[PBEsol] Zn diffusion along the Σ13 (31-40)[0001] symmetric tilt grain boundary in hcp Ru (remark: the same calculation in r2SCAN missed its lab check): migration energy of the Zn–vacancy pair on Ru sites along [0001] = 1.78 eV, migration energy of the Zn–vacancy pair on Ru sites along [57̄20] = 1.73 eV, Em of the Zn interstitial/interstitialcy along [0001] = 1.60 eV, Em of the Zn interstitial/interstitialcy along [57̄20] = 2.14 eV